DFT results

When Sr2Y (I4/mmm) (on the lattice of Sr2Ca) is calculated with HISS (remark: doubtful), the electronic density of states near the Fermi level (within about 0.2 eV) is 1.500 states/eV per atom.

When In5AlP4As2 (P3m1) is calculated with GFN1-xTB (tight binding), the volume is 26 Å^3/atom.